Simulation summary

polar Pca2_1 Hf₀.₅Zr₀.₅O₂(001) slab between the Ti faces of two TiN(111) electrodes shorted together, 8 cation planes thick, ordered alloy, rock-salt TiN strained to fit the film, abrupt single-domain model, polarization counted from cubic fluorite, with 1/2 O removed for each outermost cation at its top interface, polarized away from the top interface, planes counted from the interface that the polarization points away from by r²SCAN+rVV10 (remark: not checked against measurements; the film became distorted at an interface) -> local cation–anion polar displacement normal to the interface at cation plane 2 0.24 Å, local cation–anion polar displacement normal to the interface at cation plane 3 0.25 Å, local cation–anion polar displacement normal to the interface at cation plane 4 0.25 Å, local cation–anion polar displacement normal to the interface at cation plane 5 0.25 Å, local cation–anion polar displacement normal to the interface at cation plane 6 0.25 Å, local cation–anion polar displacement normal to the interface at cation plane 7 0.17 Å
zero-bias MIM junction of FE ZrO₂(001) (Pca2_1) with W(110) on both sides, 8 cation planes thick, bcc W strained to fit the film, abrupt single-domain model, polarization counted from cubic fluorite, planes counted from the interface that the polarization points away from by r²SCAN+rVV10 (remark: not checked against measurements) -> local cation–anion polar displacement normal to the interface at cation plane 2 0.28 Å, local cation–anion polar displacement normal to the interface at cation plane 3 0.30 Å, local cation–anion polar displacement normal to the interface at cation plane 4 0.30 Å, local cation–anion polar displacement normal to the interface at cation plane 5 0.31 Å, local cation–anion polar displacement normal to the interface at cation plane 6 0.31 Å, local cation–anion polar displacement normal to the interface at cation plane 7 0.31 Å
shorted Hf₀.₅Zr₀.₅O₂ FeCAP (Pca21 phase, (001) orientation) with IrAl(110) on both sides, 8 cation planes thick, ordered alloy, CsCl-type IrAl strained to fit the film, abrupt single-domain model, polarization counted from cubic fluorite, planes counted from the interface that the polarization points away from by r²SCAN+rVV10 (remark: not checked against measurements) -> local cation–anion polar displacement normal to the interface at cation plane 2 0.28 Å, local cation–anion polar displacement normal to the interface at cation plane 3 0.30 Å, local cation–anion polar displacement normal to the interface at cation plane 4 0.30 Å, local cation–anion polar displacement normal to the interface at cation plane 5 0.30 Å, local cation–anion polar displacement normal to the interface at cation plane 6 0.31 Å, local cation–anion polar displacement normal to the interface at cation plane 7 0.32 Å
zero-bias MIM junction of FE Hf₀.₅Zr₀.₅O₂(001) (Pca2_1) with Mo(110) on both sides, 8 cation planes thick, ordered alloy, bcc Mo strained to fit the film, abrupt single-domain model, polarization counted from cubic fluorite, with Ti in place of all the outermost cations at its top interface, polarized away from the top interface, planes counted from the interface that the polarization points away from by r²SCAN+rVV10 (remark: not checked against measurements) -> local cation–anion polar displacement normal to the interface at cation plane 2 0.28 Å, local cation–anion polar displacement normal to the interface at cation plane 3 0.30 Å, local cation–anion polar displacement normal to the interface at cation plane 4 0.30 Å, local cation–anion polar displacement normal to the interface at cation plane 5 0.30 Å, local cation–anion polar displacement normal to the interface at cation plane 6 0.31 Å, local cation–anion polar displacement normal to the interface at cation plane 7 0.30 Å
a shorted capacitor of polar (Pca21) HfO2 (001) between Ti(0001) electrodes, 8 cation planes thick, hcp Ti strained to fit the film, abrupt single-domain model, polarization counted from cubic fluorite, planes counted from the interface that the polarization points away from by r²SCAN+rVV10 (remark: not checked against measurements) -> local cation–anion polar displacement normal to the interface at cation plane 2 0.26 Å, local cation–anion polar displacement normal to the interface at cation plane 3 0.27 Å, local cation–anion polar displacement normal to the interface at cation plane 4 0.27 Å, local cation–anion polar displacement normal to the interface at cation plane 5 0.28 Å, local cation–anion polar displacement normal to the interface at cation plane 6 0.27 Å, local cation–anion polar displacement normal to the interface at cation plane 7 0.27 Å
a shorted capacitor of polar (Pca21) Hf0.5Zr0.5O2 (001) between W(110) electrodes, 8 cation planes thick, ordered alloy, bcc W strained to fit the film, single domain, polarization counted from cubic fluorite, with Si in place of all the outermost cations at its top interface, polarized away from the top interface, planes counted from the interface that the polarization points away from by r²SCAN+rVV10 (remark: not checked against measurements; an interface reacted) -> local cation–anion polar displacement normal to the interface at cation plane 2 0.24 Å, local cation–anion polar displacement normal to the interface at cation plane 3 0.28 Å, local cation–anion polar displacement normal to the interface at cation plane 4 0.30 Å, local cation–anion polar displacement normal to the interface at cation plane 5 0.30 Å, local cation–anion polar displacement normal to the interface at cation plane 6 0.31 Å, local cation–anion polar displacement normal to the interface at cation plane 7 0.31 Å
a shorted capacitor of polar (Pca21) Hf0.5Zr0.5O2 (111) between Ru(0001) electrodes, 6 cation planes thick, ordered alloy, hcp Ru strained to fit the film, abrupt single-domain model, polarization counted from cubic fluorite, with Y in place of all the outermost cations and 1/2 O removed for each outermost cation at its top interface, polarized away from the top interface, planes counted from the interface that the polarization points away from by r²SCAN+rVV10 (remark: not checked against measurements) -> local cation–anion polar displacement normal to the interface at cation plane 2 0.14 Å, local cation–anion polar displacement normal to the interface at cation plane 3 0.15 Å, local cation–anion polar displacement normal to the interface at cation plane 4 0.15 Å, local cation–anion polar displacement normal to the interface at cation plane 5 0.15 Å, local cation–anion polar displacement normal to the interface at cation plane 6 0.20 Å
zero-bias MIM junction of FE ZrO₂(001) (Pca2_1) with Re(0001) on both sides, 8 cation planes thick, hcp Re strained to fit the film, abrupt single-domain model, polarization counted from cubic fluorite, planes counted from the interface that the polarization points away from by r²SCAN+rVV10 (remark: not checked against measurements; the electrode is strained by up to 6.0%) -> local cation–anion polar displacement normal to the interface at cation plane 2 0.30 Å, local cation–anion polar displacement normal to the interface at cation plane 3 0.32 Å, local cation–anion polar displacement normal to the interface at cation plane 4 0.33 Å, local cation–anion polar displacement normal to the interface at cation plane 5 0.33 Å, local cation–anion polar displacement normal to the interface at cation plane 6 0.34 Å, local cation–anion polar displacement normal to the interface at cation plane 7 0.34 Å
shorted Hf₀.₅Zr₀.₅O₂ FeCAP (Pca21 phase, (001) orientation) with RhAl(110) on both sides, 8 cation planes thick, ordered alloy, CsCl-type RhAl strained to fit the film, abrupt single-domain model, polarization counted from cubic fluorite, planes counted from the interface that the polarization points away from by r²SCAN+rVV10 (remark: not checked against measurements) -> local cation–anion polar displacement normal to the interface at cation plane 2 0.30 Å, local cation–anion polar displacement normal to the interface at cation plane 3 0.32 Å, local cation–anion polar displacement normal to the interface at cation plane 4 0.32 Å, local cation–anion polar displacement normal to the interface at cation plane 5 0.32 Å, local cation–anion polar displacement normal to the interface at cation plane 6 0.33 Å, local cation–anion polar displacement normal to the interface at cation plane 7 0.34 Å
a shorted capacitor of polar (Pca21) Hf0.5Zr0.5O2 (001) between O-ended RuO2(100) electrodes, 8 cation planes thick, ordered alloy, rutile RuO2 strained to fit the film, abrupt single-domain model, polarization counted from cubic fluorite, polarized from bottom to top, with one O vacancy in the outermost layer at the top interface, one per 79 Å², neutral cell, planes counted from the interface that the polarization points away from by r²SCAN+rVV10 (remark: not checked against measurements; the film became distorted at an interface) -> local cation–anion polar displacement normal to the interface at cation plane 2 0.05 Å, local cation–anion polar displacement normal to the interface at cation plane 3 0.16 Å, local cation–anion polar displacement normal to the interface at cation plane 4 0.15 Å, local cation–anion polar displacement normal to the interface at cation plane 5 0.16 Å, local cation–anion polar displacement normal to the interface at cation plane 6 0.15 Å, local cation–anion polar displacement normal to the interface at cation plane 7 0.16 Å
short-circuited WSi₂(001)/Hf₀.₅Zr₀.₅O₂(001)/WSi₂(001) capacitor with a ferroelectric Pca2_1 film and Si-terminated electrodes, 8 cation planes thick, ordered alloy, tetragonal WSi2 strained to fit the film, abrupt single-domain model, polarization counted from cubic fluorite, planes counted from the interface that the polarization points away from by r²SCAN+rVV10 (remark: not checked against measurements) -> local cation–anion polar displacement normal to the interface at cation plane 2 0.31 Å, local cation–anion polar displacement normal to the interface at cation plane 3 0.33 Å, local cation–anion polar displacement normal to the interface at cation plane 4 0.33 Å, local cation–anion polar displacement normal to the interface at cation plane 5 0.33 Å, local cation–anion polar displacement normal to the interface at cation plane 6 0.34 Å, local cation–anion polar displacement normal to the interface at cation plane 7 0.35 Å
short-circuited NiSi₂(001)/HfO₂(001)/NiSi₂(001) capacitor with a ferroelectric Pca2_1 film and Ni-terminated electrodes, 8 cation planes thick, fluorite-type NiSi2 strained to fit the film, abrupt single-domain model, polarization counted from cubic fluorite, planes counted from the interface that the polarization points away from by r²SCAN+rVV10 (remark: not checked against measurements; the electrode is strained by up to 6.7%) -> local cation–anion polar displacement normal to the interface at cation plane 2 0.30 Å, local cation–anion polar displacement normal to the interface at cation plane 3 0.31 Å, local cation–anion polar displacement normal to the interface at cation plane 4 0.31 Å, local cation–anion polar displacement normal to the interface at cation plane 5 0.31 Å, local cation–anion polar displacement normal to the interface at cation plane 6 0.32 Å, local cation–anion polar displacement normal to the interface at cation plane 7 0.35 Å
zero-bias MIM junction of FE HfO₂(001) (Pca2_1) with Ta(110) on both sides, 8 cation planes thick, bcc Ta strained to fit the film, abrupt single-domain model, polarization counted from cubic fluorite, planes counted from the interface that the polarization points away from by r²SCAN+rVV10 (remark: not checked against measurements) -> local cation–anion polar displacement normal to the interface at cation plane 2 0.30 Å, local cation–anion polar displacement normal to the interface at cation plane 3 0.31 Å, local cation–anion polar displacement normal to the interface at cation plane 4 0.31 Å, local cation–anion polar displacement normal to the interface at cation plane 5 0.31 Å, local cation–anion polar displacement normal to the interface at cation plane 6 0.32 Å, local cation–anion polar displacement normal to the interface at cation plane 7 0.32 Å
wurtzite Al₀.₆₇Sc₀.₃₃N(0001) capacitor with short-circuited Al(111) electrodes, 8 cation planes thick, ordered alloy with zigzag chains of the rarer cation, fcc Al strained to fit the film, abrupt single-domain model, with 1 N removed and 1 O added for each outermost cation at its top interface, polarized away from the top interface, planes counted from the interface that the polarization points away from by r²SCAN+rVV10 (remark: not checked against measurements) -> local cation–anion polar displacement normal to the interface at cation plane 2 0.53 Å, local cation–anion polar displacement normal to the interface at cation plane 3 0.53 Å, local cation–anion polar displacement normal to the interface at cation plane 4 0.52 Å, local cation–anion polar displacement normal to the interface at cation plane 5 0.52 Å, local cation–anion polar displacement normal to the interface at cation plane 6 0.51 Å, local cation–anion polar displacement normal to the interface at cation plane 7 0.51 Å
polar Pca2_1 Hf₀.₅Zr₀.₅O₂(001) slab between the Ta faces of two TaN(111) electrodes shorted together, 8 cation planes thick, ordered alloy, rock-salt TaN strained to fit the film, abrupt single-domain model, polarization counted from cubic fluorite, polarized from bottom to top, with one O vacancy in the outermost layer at the top interface, one per 79 Å², neutral cell, planes counted from the interface that the polarization points away from by r²SCAN+rVV10 (remark: not checked against measurements; an electrode reconstructed) -> local cation–anion polar displacement normal to the interface at cation plane 2 0.30 Å, local cation–anion polar displacement normal to the interface at cation plane 3 0.31 Å, local cation–anion polar displacement normal to the interface at cation plane 4 0.32 Å, local cation–anion polar displacement normal to the interface at cation plane 5 0.32 Å, local cation–anion polar displacement normal to the interface at cation plane 6 0.33 Å, local cation–anion polar displacement normal to the interface at cation plane 7 0.32 Å
zero-bias MIM junction of FE ZrO₂(001) (Pca2_1) with Ti(0001) on both sides, 8 cation planes thick, hcp Ti strained to fit the film, abrupt single-domain model, polarization counted from cubic fluorite, planes counted from the interface that the polarization points away from by r²SCAN+rVV10 (remark: not checked against measurements; the film became distorted at an interface) -> local cation–anion polar displacement normal to the interface at cation plane 2 0.26 Å, local cation–anion polar displacement normal to the interface at cation plane 3 0.27 Å, local cation–anion polar displacement normal to the interface at cation plane 4 0.27 Å, local cation–anion polar displacement normal to the interface at cation plane 5 0.27 Å, local cation–anion polar displacement normal to the interface at cation plane 6 0.27 Å, local cation–anion polar displacement normal to the interface at cation plane 7 0.18 Å
(001) slab of HfO₂ in the polar orthorhombic Pca2_1 phase between the LaO faces of shorted LaNiO₃(001) electrodes, 8 cation planes thick, cubic perovskite LaNiO3 strained to fit the film, abrupt single-domain model, polarization counted from cubic fluorite, planes counted from the interface that the polarization points away from by r²SCAN+rVV10 (remark: not checked against measurements; the electrode is strained by up to 6.6%; an electrode reconstructed) -> local cation–anion polar displacement normal to the interface at cation plane 2 0.28 Å, local cation–anion polar displacement normal to the interface at cation plane 3 0.28 Å, local cation–anion polar displacement normal to the interface at cation plane 4 0.28 Å, local cation–anion polar displacement normal to the interface at cation plane 5 0.28 Å, local cation–anion polar displacement normal to the interface at cation plane 6 0.28 Å, local cation–anion polar displacement normal to the interface at cation plane 7 0.27 Å
a shorted capacitor of polar (Pca21) HfO2 (001) between CoAl(110) electrodes, 8 cation planes thick, CsCl-type CoAl strained to fit the film, abrupt single-domain model, polarization counted from cubic fluorite, planes counted from the interface that the polarization points away from by r²SCAN+rVV10 (remark: not checked against measurements; the electrode is strained by up to 7.3%) -> local cation–anion polar displacement normal to the interface at cation plane 2 0.33 Å, local cation–anion polar displacement normal to the interface at cation plane 3 0.33 Å, local cation–anion polar displacement normal to the interface at cation plane 4 0.33 Å, local cation–anion polar displacement normal to the interface at cation plane 5 0.34 Å, local cation–anion polar displacement normal to the interface at cation plane 6 0.35 Å, local cation–anion polar displacement normal to the interface at cation plane 7 0.36 Å
wurtzite AlN(0001) capacitor with short-circuited Mo(110) electrodes, 8 cation planes thick, bcc Mo strained to fit the film, abrupt single-domain model, polarized from bottom to top, with one N moved from the film's outermost layer into the electrode at the bottom interface, one per 42 Å², neutral cell, planes counted from the interface that the polarization points away from by r²SCAN+rVV10 (remark: not checked against measurements) -> local cation–anion polar displacement normal to the interface at cation plane 2 0.59 Å, local cation–anion polar displacement normal to the interface at cation plane 3 0.60 Å, local cation–anion polar displacement normal to the interface at cation plane 4 0.60 Å, local cation–anion polar displacement normal to the interface at cation plane 5 0.60 Å, local cation–anion polar displacement normal to the interface at cation plane 6 0.60 Å, local cation–anion polar displacement normal to the interface at cation plane 7 0.60 Å
MFM capacitor at 0 V (ferroelectric: Pca21 Hf₀.₅Zr₀.₅O₂ (001), both electrodes: Ir (001)), 8 cation planes thick, ordered alloy, fcc Ir strained to fit the film, abrupt single-domain model, polarization counted from cubic fluorite, planes counted from the interface that the polarization points away from by r²SCAN+rVV10 (remark: not checked against measurements; the electrode is strained by up to 7.4%; an electrode reconstructed) -> local cation–anion polar displacement normal to the interface at cation plane 2 0.31 Å, local cation–anion polar displacement normal to the interface at cation plane 3 0.32 Å, local cation–anion polar displacement normal to the interface at cation plane 4 0.32 Å, local cation–anion polar displacement normal to the interface at cation plane 5 0.33 Å, local cation–anion polar displacement normal to the interface at cation plane 6 0.34 Å, local cation–anion polar displacement normal to the interface at cation plane 7 0.35 Å
polar Pca2_1 Hf₀.₅Zr₀.₅O₂(001) slab between the O faces of two IrO₂(100) electrodes shorted together, 8 cation planes thick, ordered alloy, rutile IrO2 strained to fit the film, abrupt single-domain model, polarization counted from cubic fluorite, polarized from bottom to top, with one O vacancy in the outermost layer at the bottom interface, one per 79 Å², neutral cell, planes counted from the interface that the polarization points away from by r²SCAN+rVV10 (remark: not checked against measurements; the film became distorted at an interface) -> local cation–anion polar displacement normal to the interface at cation plane 2 0.12 Å, local cation–anion polar displacement normal to the interface at cation plane 3 0.19 Å, local cation–anion polar displacement normal to the interface at cation plane 4 0.20 Å, local cation–anion polar displacement normal to the interface at cation plane 5 0.21 Å, local cation–anion polar displacement normal to the interface at cation plane 6 0.20 Å, local cation–anion polar displacement normal to the interface at cation plane 7 0.19 Å
a shorted capacitor of polar (Pca21) Hf0.5Zr0.5O2 (001) between Re(0001) electrodes, 8 cation planes thick, ordered alloy, hcp Re strained to fit the film, abrupt single-domain model, polarization counted from cubic fluorite, planes counted from the interface that the polarization points away from by r²SCAN+rVV10 (remark: not checked against measurements; the electrode is strained by up to 5.5%) -> local cation–anion polar displacement normal to the interface at cation plane 2 0.30 Å, local cation–anion polar displacement normal to the interface at cation plane 3 0.32 Å, local cation–anion polar displacement normal to the interface at cation plane 4 0.32 Å, local cation–anion polar displacement normal to the interface at cation plane 5 0.33 Å, local cation–anion polar displacement normal to the interface at cation plane 6 0.33 Å, local cation–anion polar displacement normal to the interface at cation plane 7 0.33 Å
short-circuited CoSi₂(001)/ZrO₂(001)/CoSi₂(001) capacitor with a ferroelectric Pca2_1 film and Co-terminated electrodes, 8 cation planes thick, fluorite-type CoSi2 strained to fit the film, abrupt single-domain model, polarization counted from cubic fluorite, planes counted from the interface that the polarization points away from by r²SCAN+rVV10 (remark: not checked against measurements) -> local cation–anion polar displacement normal to the interface at cation plane 2 0.36 Å, local cation–anion polar displacement normal to the interface at cation plane 3 0.36 Å, local cation–anion polar displacement normal to the interface at cation plane 4 0.37 Å, local cation–anion polar displacement normal to the interface at cation plane 5 0.37 Å, local cation–anion polar displacement normal to the interface at cation plane 6 0.38 Å, local cation–anion polar displacement normal to the interface at cation plane 7 0.40 Å
a shorted capacitor of polar (Pca21) Hf0.5Zr0.5O2 (001) between V(110) electrodes, 8 cation planes thick, ordered alloy, bcc V strained to fit the film, abrupt single-domain model, polarization counted from cubic fluorite, planes counted from the interface that the polarization points away from by r²SCAN+rVV10 (remark: not checked against measurements) -> local cation–anion polar displacement normal to the interface at cation plane 2 0.26 Å, local cation–anion polar displacement normal to the interface at cation plane 3 0.27 Å, local cation–anion polar displacement normal to the interface at cation plane 4 0.27 Å, local cation–anion polar displacement normal to the interface at cation plane 5 0.27 Å, local cation–anion polar displacement normal to the interface at cation plane 6 0.27 Å, local cation–anion polar displacement normal to the interface at cation plane 7 0.27 Å
polar Pca2_1 ZrO₂(001) slab between the O faces of two IrO₂(100) electrodes shorted together, 8 cation planes thick, rutile IrO2 strained to fit the film, single domain, polarization counted from cubic fluorite, polarity named as it started, planes counted from the interface that the polarization points away from by r²SCAN+rVV10 (remark: not checked against measurements; the film didn't stay uniform, so its phase and any polarization are only the starting ones; an electrode reconstructed; an interface reacted) -> local cation–anion polar displacement normal to the interface at cation plane 2 0.00 Å, local cation–anion polar displacement normal to the interface at cation plane 3 0.02 Å, local cation–anion polar displacement normal to the interface at cation plane 4 0.02 Å, local cation–anion polar displacement normal to the interface at cation plane 5 0.02 Å, local cation–anion polar displacement normal to the interface at cation plane 6 0.02 Å, local cation–anion polar displacement normal to the interface at cation plane 7 0.06 Å